Calculated properties

Calculations on an O atom (bonded to 1 In, 1 Ga and 2 Zn; 2.50 Å from the defect) at interstitial H (charge -1; as H on metal; nearest metals Ga at 1.6 Å, In at 2.5 Å, In at 2.5 Å, Zn at 2.6 Å and Ga at 2.6 Å) in amorphous InGaZnO4 of low density (5.53 g/cm³) with DFT-r2SCAN (remark: not checked against measurements; a learned potential made the glass; usually not the lowest form at this charge; without the cell's charged background, about 0.2 eV higher per unit of positive charge; with the core hole its sign may differ) yield an initial-state contribution to the O 1s binding energy shift from the average over O atoms in the defect-free film of 0.14 eV and an initial-state chemical shift of the O 1s XPS binding energy from the same atom's defect-free value of -0.40 eV.